When P42/mnm FeGa3(101) on Fm-3m HfO2(110) is calculated with r²SCAN+rVV10, the W_sep is 1.46 J m-2, the shortest interfacial contact distance is 1.86 Å and the interfacial dipole energy is 1.43 eV.